Simulation summary

Calculations on neutral V_{S} (site 1 of 3) in ordered TiPtS₁.₅Se₂.₅ (Pm, monoclinic) (supercell size: 24 atoms, reference: pure elements) with r2SCAN+D3(BJ)-ATM+SOC (remark: doubtful: it includes the strain energy of another functional's geometry) yield an E_f of 3.26 eV. Calculations on a neutral Cu interstitial in K2Y4Cu4Se9 (C2/m) (38-atom cell, from the pure elements) with r²SCAN yield an E_f of 1.61 eV. With PBEsol, we obtain for a neutral C interstitial in LaRh6Se8 (R-3) (30-atom cell, from the pure elements) an E_f of 2.41 eV. Calculations on neutral Heᵢ in AlF₃ (aluminum trifluoride) (Pm3̄m, cubic) (64-site supercell, μ_Al at the Al-rich limit) with r2SCAN+D3(BJ)-ATM yield an E_f of 0.11 eV. With r2SCAN+rVV10, we obtain for a neutral Te-on-Sb antisite (site 3 of 3) in a sheet of ScSbSe2Te (30-atom cell, from the pure elements) (remark: doubtful: it includes the strain energy of another functional's geometry) an E_f of 1.34 eV. With PBEsol, we obtain for neutral Ti_{V} in TiVAl₂ (I4/mmm, tetragonal) (supercell size: 36 atoms, reference: pure elements) an E_f of -0.35 eV. Calculations on neutral V_{La} in La₂Ir₃PtSn₄ (P4̄m2, tetragonal) (supercell size: 30 atoms, reference: pure elements) with BEEF-vdW (remark: doubtful: it includes the strain energy of another functional's geometry) yield an E_f of 3.95 eV. Calculations on neutral V_{Be} (10-fold site) in Be₁₂Mo (I4/mmm, tetragonal) (52-site supercell, μ_Mo at the Mo-rich limit) with MACE-MPA-0 (machine-learned potential) yield an E_f of 1.33 eV. Calculations on neutral Ga_{As} (site 3 of 3) in Ga₆AlAs₇ (R3, rhombohedral) (supercell size: 42 atoms, reference: pure elements) with HSE06 (remark: doubtful: it includes the strain energy of another functional's geometry) yield an E_f of 3.16 eV. With PBEsol, we obtain for a neutral Zn-on-Sn antisite in PtCuZn3Sn2 (P63/mmc) (42-atom cell, from the pure elements) (remark: doubtful) an E_f of 0.02 eV. With r²SCAN, we obtain for a neutral P vacancy (site 3 of 3) in Ga2Al2P3As (Pm) (32-atom cell, from the pure elements) an E_f of 4.29 eV. Calculations on neutral V_{La} in La₂ZnCrO₆ (R3̄, rhombohedral) (supercell size: 40 atoms, reference: pure elements) with r²SCAN (remark: doubtful) yield an E_f of 9.62 eV. Calculations on neutral V_{Cd} in ordered Cd₀.₂₅Hg₀.₇₅Se₀.₇₅Te₀.₂₅ (R3m, rhombohedral) (supercell size: 32 atoms, reference: pure elements) with r²SCAN (remark: doubtful) yield an E_f of 2.68 eV. With r²SCAN, we obtain for neutral Oᵢ in Rh₃Cu (C2/m, monoclinic) (32-site supercell, μ_Cu at the Cu-rich limit) an E_f of 0.87 eV. With r2SCAN+D3(BJ)+SOC, we obtain for neutral V_{P} (next to 1 Al and 3 Ga) in ordered Ga₀.₈Al₀.₂P₀.₆Sb₀.₄ (Cm, monoclinic) (supercell size: 30 atoms, reference: pure elements) an E_f of 3.74 eV. Calculations on neutral V_{Mn} in Ca₂MnO₄ (dicalcium manganate) (Cmce, orthorhombic) (supercell size: 28 atoms, reference: pure elements) with LDA (remark: not the ground state; doubtful: it includes the strain energy of another functional's geometry) yield an E_f of 8.70 eV. With PET-OMat-S (machine-learned potential), we obtain for neutral In_{Ca} (14-fold site) in Ca₅InGa₂ (Fmmm, orthorhombic) (supercell size: 32 atoms, reference: pure elements) an E_f of -0.10 eV. Calculations on a neutral Sb vacancy (next to 4 In) in In5GaSb6 (P2) (24-atom cell, from the pure elements) with HSE06 (remark: doubtful: it includes the strain energy of another functional's geometry) yield an E_f of 2.74 eV. With HSE06, we obtain for neutral V_{Rh} (site 1 of 4) in Y₃Rh₈Ga (Cm, monoclinic) (supercell size: 36 atoms, reference: pure elements) (remark: doubtful: it includes the strain energy of another functional's geometry) an E_f of 1.34 eV. Calculations on neutral V_{Ag} (site 1 of 5) in Ag₁₄InSn (P4/mmm, tetragonal) (supercell size: 32 atoms, reference: pure elements) with PBEsol yield an E_f of 0.98 eV. Calculations on neutral In_{Mg} in Mg₃Rh₃In (R3̄m, rhombohedral) (supercell size: 28 atoms, reference: pure elements) with HSE06 (remark: doubtful: it includes the strain energy of another functional's geometry) yield an E_f of -0.33 eV. Calculations on neutral V_{Mn} (next to 4 Nb and 4 Ti) in Ti₂NbMn₃ (P4/mmm, tetragonal) (supercell size: 24 atoms, reference: pure elements) with SevenNet-l3i5 (machine-learned potential) yield an E_f of 1.87 eV. Calculations on neutral Cuᵢ in SrCu₃O₄ (Cmmm, orthorhombic) (supercell size: 32 atoms, reference: pure elements) with BEEF-vdW (remark: doubtful: it includes the strain energy of another functional's geometry) yield an E_f of 1.42 eV. Calculations on a neutral Zn vacancy in ZrPd6Zn (P4/mmm) (32-atom cell, from the pure elements) with optB88-vdW (remark: doubtful: it includes the strain energy of another functional's geometry) yield an E_f of 2.41 eV.